According to optB88-vdW//r2SCAN+rVV10, the reaction HfCp2Me2 → C12H15Hf* + H* (by C-H scission; HfCp2Me2 = bis(cyclopentadienyl)dimethylhafnium) at a full inhibitor layer of acetic acid (bound by AcOH → C2H3O2* + ½ H2; 7.6 per nm²), less one molecule per cell, on clean Ru(0001) surface (surface cell area 1.57 nm²) (remark: not checked against measurements; a higher saddle may lie on the way; from a constrained structure, not a true saddle; the inhibitors move aside, over an unknown barrier) has a transition-state energy relative to the separated reactants of 2.55 eV, a surface reaction barrier starting from the adsorbed state of 3.19 eV and a TS energy on the inhibited surface relative to that on the uninhibited surface, each at its best site of 3.52 eV.
According to r2SCAN+rVV10, the reaction [C9H15N2]* + Ru(tmm)(CO)3 → [C9H15N2]Ru(tmm)(CO)2* + CO (Ru(tmm)(CO)3 = tricarbonyl(trimethylenemethane)ruthenium) at a full inhibitor layer of 1,3-diisopropylimidazol-2-ylidene (bound by IiPr → C9H15N2* + ½ H2; 1.7 per nm²), less one molecule per cell, on clean TiN (100) facet (surface cell area 1.78 nm²) (remark: not checked against measurements; a lower path may exist; from a constrained structure, not a true saddle; other bonds change too; the true top may be higher) has a transition-state energy relative to the separated reactants of 1.50 eV and a surface reaction barrier starting from the adsorbed state of 2.93 eV.
At the transition-state theory on optB88-vdW//r2SCAN+rVV10 level, HfCl4 adsorbed on a full inhibitor layer of aniline (bound by aniline → C6H6N* + ½ H2; 3.5 per nm²), less one molecule per cell, on (2×1)-O/W(110) with 1/2 ML of O at 3-fold sites (1.70 nm² periodic slab, gas held at 10 Pa) (remark: not checked against measurements; the inhibitors move aside, over an unknown barrier; with estimated vibrations) shows a log10 of the equilibrium fractional coverage by the intact molecule at 250 °C, ignoring reactions of -5.7.
At the rev-vdW-DF2//r2SCAN+rVV10 level, the reaction Hf(NMe2)4 → Hf(NMe2)3* + NMe2* (Hf(NMe2)4 = tetrakis(dimethylamido)hafnium) on hexagonal-phase La2O3(0001) hydroxylated to 10.0 OH groups/nm² (surface cell area 1.20 nm²) (remark: r2SCAN+rVV10 missed its lab check on barriers; a lower path may exist; includes a rearrangement of the surface; the slab has a lower form; the surface has many forms, and lower ones may exist) shows a surface reaction barrier starting from the adsorbed state of 1.11 eV.